r²SCAN, averaged at 300 K run on GeScTe3 in No. 148 finished: ⟨m_h*⟩ = 0.45 m₀
derived from harmonic phonons (r²SCAN+U, with PBEsol+U's Born charges) run on LiMnO2 in Pmmn finished: C_V/V (r2SCAN+U, harmonic, T = 298 K) = 3.44 MJ/(m³·K)